At the PBEsol ΔSCF on r2SCAN+rVV10 geometries level, an O atom (in C4H12NOSi; bonded to H and Si; accepting an H bond from O, donating an H bond to O) of the adsorbed product of the step O-SiH2(NHtBu)* + OH → O-SiH(NHtBu)(OH)* + H (earlier: SiH2(NHtBu)2 binds at O-H and loses NHtBu as tBuNH2) on α-cristobalite SiO2 (101) with silanol number αOH = 4.9 nm⁻² (single silanols) (adsorbed at an areal density of 0.61/nm²) (remark: its lab check passed, but had no case like this; the product may have lower forms) shows an O 1s binding energy (referenced to the vacuum level of the adsorbate-free surface, calibrated to one measured line) of 537.99 eV and an O 1s core-level shift with respect to the substrate line of 0.05 eV. According to r2SCAN+rVV10, the reaction Si-Si + HCl → Si-Cl + H-Si of one molecule with one Si-Si bond in Si44O66 model of amorphous SiOₓ with x = 1.5 (IS with molecule adjacent, typical 2.33 Å Si–Si bond with attacked Si (3 O, 1 Si) and leaving Si (1 O, 3 Si, angles to the bond 104°, 108°, 114°)) (remark: the glass is a bond-switching model) has a distance between the attacked and leaving Si atoms of 2.33 angstrom, a distance between the attacked Si and the Cl of the molecule of 4.44 angstrom, a Cl(molecule)–H(transferred) distance of 1.28 angstrom and a distance between the leaving Si and the transferred H of 5.34 angstrom. At the r2SCAN on r2SCAN+rVV10 geometries level, the reaction W-O + HCl → W-Cl + H-O of one molecule with one W-O bond in amorphous phase of WO3 (site selected as typical, W–O distance 1.81 Å, first shell of 4 O for the attacked W and 2 W for the leaving O, W–O–W = 124°) (remark: barely checked against measurements; a learned potential made the glass; its cells are open ones, with large voids; probably about 0.2 eV too low, to judge by coupled cluster on molecules; the search is unsure in glasses with a metal; the attacked bond doesn't fully break) shows a transition-state energy relative to the gas-phase molecule and pristine glass of 0.73 eV and an E_act with respect to the molecule's most favorable state next to the bond of 1.04 eV. At the HSE06 hybrid DFT level, a tungsten–oxygen defect pair (W_In–O_i) in ZnGaInO4 [P2/m, monoclinic] (cation-ordered structure, In site coordinated by 6 O, average distance 2.19 Å, total magnetic moment 1 μB for q = +2 and 0 μB for q = +1, metastable configuration for q = +1) (remark: one charge is never the lowest (negative U); such energies were too low in their lab check) shows a photon energy of vertical emission on electron capture at charge +2, if radiative of 0.51 eV and a Franck-Condon photoionization energy for hole release from charge +2 of 2.51 eV.